gas-phase dissociation AlH2(OiPr) → AlH2 + OiPr / PBE0-D3(BJ)//ωB97X-D3(BJ) (remark: not checked against measurements) / bond dissociation energy at 0 K 4.72 eV
addition VOCl3(g) + BH3(g) → VH(BH2O)Cl3(g) / CCSD(T)//ωB97X-D3(BJ) (remark: not checked against measurements) / H(products) − H(reactants) at 298 K -14.3 kJ/mol
Ni2ScAl (space group Fm-3m) / RPBE / unit-cell parameter a 6.1165 Å [measured: a = 5.99 Å (MnCu2Al type)]
amorphous TiO2 with 4.1 OH/nm², reaction Ru(tmm)(CO)3 → Ru(tmm)(CO)2* + CO (Ru(tmm)(CO)3 = tricarbonyl(trimethylenemethane)ruthenium) at a full inhibitor layer of pyridine (bound by pyridine + H* → C5H6N*; 1.4 per nm²), less one molecule per cell,, 1.46 nm² surface unit cell, gas-phase pressure of 10 Pa / transition-state theory on HSE06-D3(BJ)//r2SCAN+rVV10 (remark: not checked against measurements; an unconfirmed saddle; one patch of a glass that a learned potential made; with estimated vibrations) / log10 of the first-order rate constant for reaction of the adsorbed species, in s⁻¹, at 250 °C -4.5
Mo_5/ZrN(100) (clean surface), lowest-energy flat-lying configuration / r2SCAN+rVV10 / shortest Mo-Mo internuclear distance in the cluster 2.37 Å / shortest interatomic distance to N in the surface 2.02 Å / net atomic charge summed over the cluster, Bader method -0.44 e / cluster net spin magnetic moment from Hirshfeld analysis 2.8 μ_B / adhesion energy from a single-point free-cluster reference at the supported geometry (positive if bound) 12.09 eV
6-atom Ag nucleus on an Al(111) substrate, lowest-energy structure found, unreacted with the surface / RPBE (remark: the same calculation in r2SCAN+rVV10 missed its lab check; a larger cell may hold a lower, longer shape) / energy per atom to break the cluster up completely into isolated adatoms on the surface 0.22 eV / dissociation energy for loss of one atom as an isolated adatom 0.35 eV / per-atom energy with the bulk metal as zero 0.04 eV / cohesive energy per atom of the adsorbed cluster, including its bonding to the surface, vs. free atoms (positive = bound) 1.97 eV / energy required to break up into separate 4- and 2-atom clusters on the surface 0.47 eV / energy required to break up into separate 3- and 3-atom clusters on the surface 0.40 eV
gaseous In(NEtMe)3⁺, doublet, cation of: tris(ethylmethylamido)indium / ωB97X-D3(BJ) / zero point energy (ZPE) 8.998 eV
surface reaction RhF6(ads) + Si(ads) → RhF5(ads) + SiF(ads) on Rh(111) / optB88-vdW//rev-vdW-DF2 (remark: this method puts whole depositions too far uphill) / reaction energy with each species adsorbed separately -2.92 eV
amorphous oxide with a metal composition of In:Ga:Zn = 3:1:2, O atom (bonded to 2 In and 2 Zn at 1.93 to 2.32 Å), pristine structure from quench run 5 / r2SCAN with semicore states (remark: such values missed their lab check; a learned potential made the glass; the sign means little, as η is near 1) / electric quadrupole coupling constant C_Q of the O-17 nucleus 2.62 MHz
gaseous GeH2F2⁻, doublet, anion of: difluorogermane / ωB97X-D3(BJ) / zero point energy (ZPE) 0.481 eV / minimum harmonic frequency ω_min 169 cm-1 / ω_max (harmonic) 2018 cm-1
bare Cu(100), ordered monolayer of the alkyne C10H18 (R-C≡CH → RCC* + ½ H2, R = octyl), 3.94 molecules per nm², 1 per cell / optB88-vdW on rev-vdW-DF2 geometries (remark: not checked against measurements) / reaction energy per molecule relative to the uncoated surface and gas-phase molecules (negative = favorable) -1.83 eV
hafnium zirconate (HfZrO4) (space group P21), Si_Zr center, alloy with ordered site occupancies, growth conditions best suited to forming the defect, μ_Si − μ_Si(elemental) = -7.11 eV, μ_Zr − μ_Zr(elemental) = -9.04 eV / r2SCAN with HSE06 band edges (remark: not checked against measurements) / formation energy (charge 0, Fermi level at VBM) 2.71 eV / formation energy (charge -1, Fermi level at VBM) 7.50 eV / formation energy (charge -2, Fermi level at VBM) 12.45 eV / energy of defect formation with the Fermi level at the gap centre 2.71 eV
Σ51 (117)[1-10] symmetric tilt grain boundary in bcc Mo / r2SCAN meta-GGA (remark: this method missed its lab check) / interfacial energy of the grain boundary 2.12 J/m² / area-normalised excess volume 0.29 Å
S-doped GaN (P63mc, 2.08% of N sites substituted, 9.2×10²⁰ cm⁻³), periodic dopants in the neutral charge state, lattice vectors of the r2SCAN-relaxed undoped host, spin-orbit effects omitted / LAK on r2SCAN geometries (remark: the same calculation in HSE06 missed its lab check) / optical effective mass for E ∥ c (pure host, rigid bands, equal electron count) 0.390 m_e / m*_opt ⊥ c (undoped host, rigid bands, same n) 0.437 m_e
amorphous oxide with a metal composition of In:Ga:Zn = 1:3:2, H atom (of a hydroxyl; nearest O at 1.000 and 1.54 Å; its O has Zn at 2.00 Å (which has 4 O), Zn at 2.06 Å (4 O), In at 2.26 Å (5 O)) at interstitial H (charge +1; as a hydroxyl; nearest metals Zn at 2.5 Å, In at 2.5 Å, Ga at 2.5 Å, Zn at 2.6 Å and In at 2.7 Å) / r2SCAN meta-GGA (remark: such values missed their lab check, which had only other elements; a learned potential made the glass) / ²H QCC (C_Q) 0.185 MHz / quadrupole asymmetry parameter η 0.06
Rh(CH2CHCH2)3 + H2O2 → Rh(CH2CHCH2)2(OOH) + CH3CHCH2 (gas-phase protonolysis) / transition-state theory with Eckart tunneling on ωB97M-V//ωB97X-D3(BJ) (remark: this method missed its lab check on rates) / log10 of the ratio of reaction rate to collision rate at 100 °C in the high-pressure limit -11.5 / log10 of the ratio of reaction rate to collision rate at 200 °C in the high-pressure limit -10.3 / log10 of the ratio of reaction rate to collision rate at 300 °C in the high-pressure limit -9.5 / log10 of the ratio of reaction rate to collision rate at 400 °C in the high-pressure limit -8.9
amorphous SiO2 with 4.1 OH/nm², reaction O-H* + Ru(chd)(CO)3 → O-Ru(CO)3(chd·H)* (Ru(chd)(CO)3 = tricarbonyl(1,3-cyclohexadiene)ruthenium) at a full inhibitor layer of bis(dimethylamino)dimethylsilane (bound by SiMe2(NMe2)2 + H* → SiC4H12N* + C2H7N; 2.1 per nm²), lateral cell area: 1.45 nm² / optB88-vdW//r2SCAN+rVV10 (remark: not checked against measurements; from a constrained structure, not a true saddle; one patch of a glass that a learned potential made; the slab has a lower form) / ΔE‡ relative to the separated reactants 3.55 eV / reaction barrier from the adsorbed state 4.54 eV / change in transition-state energy on inhibition, inhibited minus uninhibited, most favourable site on each surface 3.89 eV
unsupported 8-cation-layer (011) slab cleaved from ferroelectric o-ZrO2 (Pca21), polar axis ∥ c, surface O-to-F exchange (2 F per O) at a coverage of 2 exchanged O per 38 Å² on each face / LDA on r2SCAN+rVV10 geometries (remark: not checked against measurements) / polymorph energy of the bulk from which the slab was cut, measured from the monoclinic (P21/c) bulk 40.1 meV per cation
an isolated pair of neutral Be and Na atoms, lowest electronic state found / scalar-relativistic r2SCAN / highest occupied one-electron energy level at an internuclear separation of 0.25 Å -5.43 eV / highest occupied one-electron energy level at an internuclear separation of 0.3 Å -5.38 eV / highest occupied one-electron energy level at an internuclear separation of 0.35 Å -4.33 eV / highest occupied one-electron energy level at an internuclear separation of 0.4 Å -3.50 eV / highest occupied one-electron energy level at an internuclear separation of 0.45 Å -3.20 eV / highest occupied one-electron energy level at an internuclear separation of 0.5 Å -3.11 eV
reaction Ru(cymene)(chd)* + O* → Ru(chd)* + cyclo[C(CH(CH3)2)CHCHC(CH3)(O)CHCH]* on Ru(10-15), chd: 1,3-cyclohexadiene, cymene: p-cymene / r2SCAN+rVV10//rev-vdW-DF2 (remark: the same calculation in rev-vdW-DF2 missed its lab check; the barrier may be far too high, as the path may not begin at the reactant's lowest pose) / transition-state energy relative to the separately adsorbed reactants 3.10 eV
H/4H-SiC(0001) at a coverage of one H on every surface Si site, etch step (*C)3SiH + Br(g) → (*C)3Si• + HBr(g) (Br• taking H), periodic slab with a lateral area of 0.98 nm² / HSE06-D3(BJ)//r2SCAN+rVV10 with a CCSD(T) cluster correction (remark: not checked against measurements; on the hexagonally stacked one of this polytype's two terraces; without the halogen atom's spin-orbit coupling) / adsorption energy of the pre-reaction complex (negative if exothermic) -0.28 eV / overall reaction energy (isolated reactants to isolated products) 0.19 eV
the gas-phase reaction SiMe(NMe2)3 + NH3 → SiMe(NH2)(NMe2)2 + HNMe2 / r2SCAN-D4//PBE0-D3(BJ) (remark: not checked against measurements; the barrier from the reactants' complex may be much higher) / one-step activation enthalpy at 298 K relative to the separated reactants 138.0 kJ/mol
chlorinated α-Al2O3(0001), with 5.1 terminal Cl and 5.1 bridging OH per nm², band of the bend of OH bonded to three Al (the higher in wavenumber of 2 such; 7 modes per cell), lateral cell size 1.4 nm² / r2SCAN+rVV10 (remark: such values missed their lab check in r2SCAN+rVV10) / min. harmonic freq. in the band 1084 cm-1 / harmonic wave number of the uppermost mode in the band 1093 cm-1
acetylacetone (enol) adsorbed on a free monolayer of WS2, adsorbed as the whole molecule, 0.72 per square nanometre / RPBE-D3//r2SCAN+rVV10 (remark: not checked against measurements) / E_ads (negative for stable adsorption) -0.57 eV
LaPd (space group Cmcm) / RPBE (remark: not checked against measurements) / squared Drude plasma frequency (ħω_p)² along a 19.6 eV² / bb component of the squared intraband plasma frequency, (ħω_p,bb)² 15.4 eV² / square of the intraband plasma energy along the c axis 26.7 eV²
solid Ru(C10H14)(C10H8) (C10H14 has SMILES CC1=CCC2C=CCC1C2, C10H8 has SMILES c1ccc2ccccc2c1), molecular crystal in the P21/c structure, primitive cell of 4 formula units / r2SCAN+rVV10//rev-vdW-DF2 (remark: the same calculation in rev-vdW-DF2 missed its lab check on differences between like compounds) / sublimation energy at 0 K without ZPE 136.0 kJ/mol / molar enthalpy of sublimation at T = 298 K, taken as the electronic sublimation energy minus 2RT 131.0 kJ/mol
gas-phase reaction Hf(OMe)3(OtBu) → Hf(OMe)3 + OtBu / a collision-limit estimate on r2SCAN-D4//PBE0-D3(BJ) (remark: not checked against measurements) / upper bound on log10(k∞/s⁻¹) at 200 °C -30.8 / upper bound on log10(k∞/s⁻¹) at 300 °C -21.6 / upper bound on log10(k∞/s⁻¹) at 400 °C -15.1
gaseous FeBr2(CO)2⁺, cation of: dibromodicarbonyliron / ωB97M-V//ωB97X-D3(BJ) (remark: a ground state's spin is unsure) / GS spin multiplicity 6
O-loss channel forming VOBr⁻ in DEA to gaseous VO2Br / r2SCAN-D4//ωB97X-D3(BJ) (remark: not checked against measurements) / thermodynamic energy threshold E_thr at 0 K 3.98 eV
copper at the coincidence-lattice interface between the (110) face of Mo and the (001) face of TiN, Γ = 1/0.84 atoms/nm², 12:10 interface supercell, twisted by 26.2°, TiN lattice strained -1.9% and -4.1% / r2SCAN meta-GGA (remark: this method missed its lab check; an idealized interface, with no sites tried inside the TiN; the fracture surfaces are metastable) / solute-induced change in the work of separation per solute atom in the Rice-Wang model, solute on the Mo side after fracture (negative = embrittling) -0.95 eV / ΔW_sep (solute on the Mo fracture surface) -0.18 J/m²
gas-phase reaction ZnMe(nBu) → ZnHMe + C4H8, C4H8: 1-butene / r2SCAN-D4//PBE0-D3(BJ) (remark: not checked against measurements) / molar enthalpy of reaction, Δ_rH_m, at 298 K 97.8 kJ/mol
rutile germanium(IV) oxide (space group P42/mnm), Ga_Ge center / r2SCAN with HSE06 band edges + a polaron self-interaction correction (remark: this method missed its lab check on levels) / zero-phonon line energy E_ZPL for capture of an electron by the defect with charge 0 3.10 eV / structural relaxation energy after a defect of charge 0 captures an electron 1.03 eV / ⟨ħω⟩ (e⁻ capture, initial q = 0) 64 meV / lower-bound estimate of the Huang–Rhys parameter S for electron trapping in charge state 0 16.0 / classical barrier for nonradiative electron capture in the 0 charge state 1.05 eV / photoluminescence linewidth at 300 K for recombination of a conduction-band electron with the defect in charge state 0 0.66 eV